Computed values

crystal  space group  case  method  remark  result
InGaZnO4 in the amorphous phase  -  Ga atom (neighbours O at 1.86, 1.87, 1.89, 1.92 and 2.13 Å; nearest metal Ga at 2.88 Å; 2.5 Å from the defect) at interstitial H (charge +1; as a hydroxyl; nearest metals Ga at 2.5 Å, In at 2.6 Å, In at 2.7 Å, In at 2.9 Å and Ga at 2.9 Å)  LAK ΔSCF on r2SCAN geometries  not checked against measurements; a learned potential made the glass; includes a lasting rearrangement of the glass; without the cell's charged background, about 0.2 eV higher per unit of positive charge  Ga 2p binding energy relative to the average for gallium in the defect-free film 0.11 eV
amorphous In-Ga-Zn oxide (In:Ga:Zn = 1:2:1)  -  Ga atom (neighbours O at 1.85, 1.88, 1.89 and 1.92 Å; nearest metal Zn at 2.77 Å; 2.91 Å from the defect) at an O vacancy (charge +2; the missing O was bonded to 1 In and 2 Ga; nearest metals In at 1.8 Å, Ga at 2.1 Å, Ga at 2.9 Å, Zn at 3.2 Å and Ga at 3.3 Å)  HSE06 ΔSCF on r2SCAN geometries  not checked against measurements; a learned potential made the glass; without the cell's charged background, about 0.2 eV higher per unit of positive charge  Ga 2p binding energy relative to the average for gallium in the defect-free film 0.19 eV
amorphous In-Ga-Zn-O (In:Ga:Zn = 1:3:6)  -  Ga atom (neighbours O at 1.87, 1.94 and 1.94 Å; H at 1.59 Å; nearest metal Zn at 2.81 Å; 1.59 Å from the defect) at interstitial H (charge -1; as H on metal; nearest metals Ga at 1.6 Å, Ga at 2.3 Å, Zn at 2.6 Å, Zn at 3.1 Å and Zn at 3.3 Å)  HSE06 ΔSCF on r2SCAN geometries  not checked against measurements; a learned potential made the glass; usually not the lowest form at this charge; without the cell's charged background, about 0.2 eV higher per unit of positive charge  Ga 2p binding energy relative to the average for gallium in the defect-free film -0.28 eV
amorphous In-Ga-Zn oxide (In:Ga:Zn = 1:4:1)  -  Ga atom (neighbours O at 1.83, 1.96, 1.98 and 2.05 Å; H at 1.67 Å; nearest metal Zn at 2.99 Å; 1.67 Å from the defect) at an O vacancy holding one H (charge -1; as H on metal; the missing O was bonded to 3 Ga; nearest metals Ga at 1.8 Å, Ga at 2.0 Å, Ga at 2.3 Å, In at 2.8 Å and Ga at 2.9 Å)  HSE06 ΔSCF on r2SCAN geometries  not checked against measurements; a learned potential made the glass; metals trap two of the electrons, and in HSE06 such forms are almost never as stable as charge +1; includes a lasting rearrangement of the glass; without the cell's charged background, about 0.2 eV higher per unit of positive charge  Ga 2p binding energy relative to the average for gallium in the defect-free film 0.35 eV
amorphous In-Ga-Zn-O (In:Ga:Zn = 2:3:1)  -  Ga atom (neighbours O at 1.83, 1.85, 1.86 and 1.90 Å; nearest metal Ga at 2.97 Å), defect-free, melt-quenched sample 1  LAK ΔSCF on r2SCAN geometries  not checked against measurements; a learned potential made the glass  Ga 2p binding energy relative to the average for gallium in the defect-free film 0.28 eV
Ga-Zn-O in the amorphous phase (Ga:Zn at. ratio 2:1)  -  Ga atom (neighbours O at 1.83, 1.84 and 1.91 Å; H at 1.55 Å; nearest metal Zn at 3.05 Å; 1.55 Å from the defect) at an O vacancy holding two H (charge 0; as two H on metals; the missing O was bonded to 3 Ga; nearest metals Ga at 1.9 Å, Ga at 2.0 Å, Ga at 2.4 Å, Ga at 3.3 Å and Ga at 3.4 Å)  LAK ΔSCF on r2SCAN geometries  not checked against measurements; a learned potential made the glass  Ga 2p binding energy relative to the average for gallium in the defect-free film 0.07 eV
amorphous In-Ga-Zn-O (In:Ga:Zn = 2:1:1)  -  Ga atom (neighbours O at 1.88, 1.89, 1.91, 1.96 and 2.19 Å; nearest metal Zn at 2.94 Å), defect-free, melt-quenched sample 5  HSE06 ΔSCF on r2SCAN geometries  not checked against measurements; a learned potential made the glass  Ga 2p binding energy relative to the average for gallium in the defect-free film -0.22 eV
In-Ga-O in the amorphous phase (In:Ga at. ratio 2:1)  -  Ga atom (neighbours O at 1.95, 1.96, 1.97, 2.01 and 2.05 Å; H at 1.81 Å; nearest metal In at 3.12 Å; 1.81 Å from the defect) at interstitial H (charge -1; as H on metal; nearest metals Ga at 1.8 Å, In at 1.8 Å, In at 2.9 Å, Ga at 3.0 Å and Ga at 3.3 Å)  r2SCAN ΔSCF  not checked against measurements; a learned potential made the glass; usually not the lowest form at this charge; without the cell's charged background, about 0.2 eV higher per unit of positive charge  Ga 2p binding energy relative to the average for gallium in the defect-free film -0.58 eV
In-Ga-O in the amorphous phase (In:Ga at. ratio 1:5)  -  Ga atom (neighbours O at 1.80, 1.83, 1.93 and 1.96 Å; nearest metal Ga at 2.91 Å; 2.04 Å from the defect) at an O vacancy (charge +2; the missing O was bonded to 3 Ga; nearest metals Ga at 2.0 Å, Ga at 2.2 Å, Ga at 2.3 Å, Ga at 3.2 Å and Ga at 3.9 Å)  HSE06 ΔSCF on r2SCAN geometries  not checked against measurements; a learned potential made the glass; without the cell's charged background, about 0.2 eV higher per unit of positive charge  Ga 2p binding energy relative to the average for gallium in the defect-free film 0.68 eV
wurtzite GaN  P6_3mc  H at an interstitial site (H_i), charge -1, atom: Ga with 1 H at 1.82 Å and 4 N at 1.97 to 2.03 Å, 1.8 Å from the defect  r2SCAN ΔSCF  such values missed their lab check, which had only other elements  Ga 2p XPS chemical shift relative to the defect-free host -0.73 eV; initial-state term of ΔE_B(Ga 2p) (defective minus perfect crystal) -0.69 eV; final-state relaxation contribution to the Ga 2p BE shift from the perfect-lattice value -0.04 eV
CuAu-type In0.5Ga0.5As  -  Y substitutional on Ga (Y_Ga), In and Ga in alternate (001) planes (the real alloy is mostly random), charge 0, atom: Ga with 4 As at 2.43 to 2.49 Å, 4.3 Å from the defect  PBEsol ΔSCF on r2SCAN geometries  such values missed their lab check, which had only other elements; one k-point can split like atoms by about 0.3 eV  Ga 2p XPS chemical shift relative to the defect-free host -0.03 eV
amorphous Ga2O3  -  Ga atom (neighbours O at 1.85, 1.85, 1.87 and 1.87 Å; nearest metal Ga at 2.89 Å), defect-free, quenched sample 1  r2SCAN ΔSCF  not checked against measurements; a learned potential made the glass  Ga 2p binding energy relative to the average for gallium in the defect-free film 0.29 eV
amorphous In-Ga-Zn-O (In:Ga:Zn = 4:2:3)  -  random atom, pristine structure  HSE06 ΔSCF on r2SCAN geometries  not checked against measurements; a learned potential made the glass  average Ga 2p binding energy shift of 12 sites with respect to the Ga average in the defect-free film -0.08 eV; Ga 2p binding energy minus its mean over Ga atoms in the defect-free film, lowest of 12 sites -0.61 eV; XPS binding-energy shift of Ga 2p from the gallium average in the defect-free film (highest value among 12 sites) 0.30 eV; site-to-site variation (1σ) in the Ga 2p core-level shift across 12 sites 0.26 eV; Ga 2p XPS binding-energy shift from the element's average in the defect-free film (mean over the 9 sites 4-fold coordinated by O) -0.10 eV; Ga 2p XPS binding-energy shift from the element's average in the defect-free film (mean over the 3 sites 5-fold coordinated by O) -0.01 eV
amorphous In-Ga-Zn-O (In:Ga:Zn = 3:1:1)  -  random atom, pristine structure  HSE06 ΔSCF on r2SCAN geometries  not checked against measurements; a learned potential made the glass  average Ga 2p binding energy shift of 8 sites with respect to the Ga average in the defect-free film -0.01 eV; Ga 2p binding energy minus its mean over Ga atoms in the defect-free film, lowest of 8 sites -0.26 eV; XPS binding-energy shift of Ga 2p from the gallium average in the defect-free film (highest value among 8 sites) 0.51 eV; site-to-site variation (1σ) in the Ga 2p core-level shift across 8 sites 0.25 eV; Ga 2p XPS binding-energy shift from the element's average in the defect-free film (mean over the 4 sites 4-fold coordinated by O) 0.04 eV; Ga 2p XPS binding-energy shift from the element's average in the defect-free film (mean over the 4 sites 5-fold coordinated by O) -0.07 eV
In-Ga-O in the amorphous phase (In:Ga at. ratio 1:1)  -  Ga atom (with a share of the trapped electrons; neighbours O at 1.86, 1.87 and 1.94 Å; nearest metal In at 2.53 Å; 2.6 Å from the defect) at interstitial H (charge -1; as a hydroxyl; nearest metals Ga at 2.6 Å, In at 2.6 Å, In at 2.6 Å, In at 2.7 Å and In at 3.2 Å)  LAK ΔSCF on r2SCAN geometries  not checked against measurements; a learned potential made the glass; it may ionize in a larger cell; metals trap two of the electrons, and in HSE06 such forms are almost never as stable as charge +1; without the cell's charged background, about 0.2 eV higher per unit of positive charge  Ga 2p binding energy relative to the average for gallium in the defect-free film -0.74 eV
Ga-Zn-O in the amorphous phase (Ga:Zn at. ratio 1:2)  -  Ga atom (with a share of the trapped electrons; neighbours O at 1.90, 2.01 and 2.06 Å; nearest metal Zn at 2.57 Å; 1.47 Å from the defect) at an O vacancy (charge 0; the missing O was bonded to 1 Ga and 2 Zn; nearest metals Ga at 1.5 Å, Zn at 1.6 Å, Zn at 2.0 Å, Ga at 3.1 Å and Zn at 3.6 Å)  HSE06 ΔSCF on r2SCAN geometries  not checked against measurements; a learned potential made the glass  Ga 2p binding energy relative to the average for gallium in the defect-free film -0.04 eV
a-Al2O3/β-Ga2O3(-201)  -  Ga atom (bonded to 3 O at 1.78 to 1.81 Å and 1 F at 1.95 Å; bonded to the added F; 0.5 Å into the β-Ga2O3 from the interface) at an O vacancy with added F (charge +1; 1.1 Å into the β-Ga2O3 from the interface) in a stack  HSE06 ΔSCF  atoms' shifts narrowly missed their lab check; one small model of the interface; the glass has partly ordered  core-level Ga 2p binding-energy shift (relative to the mean line inside the β-Ga2O3 without the defect) 0.92 eV
amorphous In-Ga-Zn-O (In:Ga:Zn = 1:3:2)  -  Ga atom (neighbours O at 1.83, 1.84, 1.88 and 1.88 Å; nearest metal Zn at 2.85 Å), defect-free, melt-quenched sample 1  HSE06 ΔSCF on r2SCAN geometries  not checked against measurements; a learned potential made the glass  Ga 2p binding energy relative to the average for gallium in the defect-free film 0.12 eV
amorphous In-Ga-Zn-O (In:Ga:Zn = 1:1:4)  -  Ga atom (neighbours O at 1.81, 1.87 and 1.89 Å; H at 1.53 Å; nearest metal Ga at 3.04 Å; 1.53 Å from the defect) at interstitial H (charge -1; as H on metal; nearest metals Ga at 1.5 Å, In at 2.3 Å, Zn at 2.5 Å, Zn at 2.5 Å and Zn at 3.1 Å)  LAK ΔSCF on r2SCAN geometries  not checked against measurements; a learned potential made the glass; usually not the lowest form at this charge; includes a lasting rearrangement of the glass; without the cell's charged background, about 0.2 eV higher per unit of positive charge  Ga 2p binding energy relative to the average for gallium in the defect-free film -0.40 eV
Ga-Zn-O in the amorphous phase (Ga:Zn at. ratio 5:1)  -  nearest metal to an H on metal at an O vacancy holding one H (charge -1; with two electrons trapped on metals)  r2SCAN ΔSCF  not checked against measurements; a learned potential made the glass; without the cell's charged background, about 0.2 eV higher per unit of positive charge; most sites are probably less stable than at charge +1  Ga 2p binding energy minus its mean value in the defect-free film (averaged over 4 Ga sites) -0.52 eV; minimum Ga 2p core-level binding-energy shift over 4 Ga sites (relative to the Ga mean in the defect-free film) -0.79 eV; E_b(Ga 2p, highest of 4 Ga sites) − E_b(Ga 2p, defect-free film mean) -0.33 eV
Al2O3 film on the Al0.25Ga0.75N(0001) substrate  -  Ga atom (bonded to 3 N at 1.98 to 2.11 Å and 1 Ga at 2.68 Å; 1.8 Å from the defect's centre; 5.9 Å into the Al0.25Ga0.75N from the interface at the Ga face (0001) of Al0.25Ga0.75N) at an N vacancy (charge -1; 6.1 Å into the Al0.25Ga0.75N from the interface at the N face (000-1) of Al0.25Ga0.75N) in a stack  HSE06 ΔSCF  atoms' shifts narrowly missed their lab check; one small model of the interface; the glass has partly ordered  E_B(Ga 2p) − ⟨E_B⟩(Ga 2p inside defect-free Al0.25Ga0.75N) -0.87 eV
a-Al2O3 on a-InGa3Zn2O8  -  Ga atom (bonded to 1 H at 1.65 Å and 3 O at 1.79 to 1.89 Å; bonded to the added H; 0.6 Å into the amorphous InGa3Zn2O8 from the interface) at an O vacancy with added 2 H (charge +2; 0.9 Å into the amorphous InGa3Zn2O8 from the interface) in a stack  HSE06 ΔSCF  atoms' shifts narrowly missed their lab check; one small model of the interface; includes a wider rearrangement of the stack  Ga 2p chemical shift relative to the same atom in the absence of the defect 0.59 eV
ZB AsGa  -  O–N defect pair (O_As–N_As), charge +1, atom: Ga with 1 N at 1.97 Å and 2 As at 2.45 Å, 2.0 Å from the defect  r2SCAN ΔSCF  such values missed their lab check, which had only other elements; one k-point can split like atoms by about 0.3 eV  Ga 2p XPS chemical shift relative to the defect-free host 1.06 eV; initial-state term of ΔE_B(Ga 2p) (defective minus perfect crystal) 0.97 eV; final-state relaxation contribution to the Ga 2p BE shift from the perfect-lattice value 0.09 eV
Al2O3 film on the As-terminated In0.5Ga0.5As(001) substrate  -  Ga atom (bonded to 1 O at 1.93 Å and 3 As at 2.43 to 2.61 Å; bonded to the added O; 2.1 Å into the In0.5Ga0.5As from the interface) at O on As's site with added H (charge +2; 3.0 Å into the In0.5Ga0.5As from the interface) in a stack  HSE06 ΔSCF  atoms' shifts narrowly missed their lab check; one small model of the interface; the alloy is an ordered stand-in  E_B(Ga 2p) − ⟨E_B⟩(Ga 2p inside defect-free In0.5Ga0.5As) 1.08 eV
pseudomorphic Al0.25Ga0.75As on GaAs(001)  -  Ga atom (bonded to 4 As at 2.45 Å; 2.1 Å into the GaAs from the interface) in a stack  HSE06 ΔSCF  atoms' shifts narrowly missed their lab check; one small model of the interface; the alloy is an ordered stand-in  Ga 2p XPS peak shift toward higher binding energy from the average position inside the GaAs 0.00 eV
alpha-quartz SiO2  P3221  C on Si's site next to Ga on Si's site, charge -1, atom: Ga with 4 O at 1.81 to 1.85 Å, part of the defect  HSE06 ΔSCF on r2SCAN geometries  such values missed their lab check, which had only other elements  Ga 2p core-level binding energy shift relative to substitutional Ga on the Si site in charge state -1 0.34 eV
amorphous In-Ga-Zn-O (In:Ga:Zn = 4:1:1)  -  Ga atom (with a share of the trapped electrons; neighbours O at 1.85, 1.87 and 1.90 Å; nearest metal In at 2.79 Å; 1.66 Å from the defect) at an O vacancy holding one H (charge -1; as H on metal; the missing O was bonded to 4 In; nearest metals Ga at 1.7 Å, In at 1.7 Å, In at 1.8 Å, In at 3.2 Å and Zn at 3.6 Å)  LAK ΔSCF on r2SCAN geometries  not checked against measurements; a learned potential made the glass; it may ionize in a larger cell; metals trap two of the electrons, and in HSE06 such forms are almost never as stable as charge +1; without the cell's charged background, about 0.2 eV higher per unit of positive charge  Ga 2p binding energy relative to the average for gallium in the defect-free film -0.69 eV
amorphous In-Ga-Zn-O (In:Ga:Zn = 5:1:6)  -  Ga atom (neighbours O at 1.82, 1.82, 1.84 and 1.88 Å; nearest metal Zn at 3.15 Å), defect-free, melt-quenched sample 4  HSE06 ΔSCF on r2SCAN geometries  not checked against measurements; a learned potential made the glass  Ga 2p binding energy relative to the average for gallium in the defect-free film 0.05 eV
coherent epitaxial film of Al0.25Ga0.75N on the (0001) surface of GaN  -  Ga atom (bonded to 1 H at 1.84 Å and 4 N at 1.98 to 2.04 Å; bonded to the added H; 4.2 Å into the Al0.25Ga0.75N from the interface at the Ga face (0001) of GaN) (the higher in binding energy of 2 such) at interstitial H (charge -1; 4.8 Å into the Al0.25Ga0.75N from the interface at the Ga face (0001) of GaN) in a stack  PBEsol ΔSCF on HSE06 geometries  atoms' shifts narrowly missed their lab check; one small model of the interface; the alloy is an ordered stand-in; includes this model's interface dipole  E_B(Ga 2p) − ⟨E_B⟩(Ga 2p inside defect-free GaN) -0.56 eV; Ga 2p ΔBE (initial-state part, ref. mean BE inside GaN without the defect) -0.60 eV; final-state contribution to the Ga 2p binding-energy shift relative to the mean line inside defect-free GaN 0.04 eV
SiO2 on the polar faces of GaN  -  Ga atom (bonded to 3 N at 1.87 to 1.88 Å; 2.4 Å from the defect's centre; 5.7 Å into the GaN from the interface at the Ga face (0001) of GaN) (the lower in binding energy of 2 such) at an N vacancy (charge +3; 5.9 Å into the GaN from the interface at the N face (000-1) of GaN) in a stack  HSE06 ΔSCF  atoms' shifts narrowly missed their lab check; one small model of the interface; not converged with the cell's size  Ga 2p chemical shift relative to the same atom in the absence of the defect 1.84 eV